Compound	Symmetry	Theory	Remark	Mixing enthalpy with respect to R-3m Mg2AgZn3 and R-3m Mg2AgHg3 [meV/atom]
Mg2AgZnHg2	C2/m	HSE06 hybrid DFT	doubtful: the cell and its end members may not have kept one structure	-8.390